DFT (r2SCAN) predicts that the (001) face of Ca2BiPtO6 [P2_1/c, #14] (top layer 2 O, then BiPt) has a work function φ of 5.24 eV.

DFT (r2SCAN) gives the (010) surface of Sc2Ni3Pt3 [Pmmm] (ending in Ni2Pt2 over Sc2NiPt and, on the other side, ending in Sc2NiPt over Ni2Pt2) an avg. surface energy γs of 2.20 J/m^2 and an average tensile surface stress (τ11 + τ22)/2 of 1.6 N/m.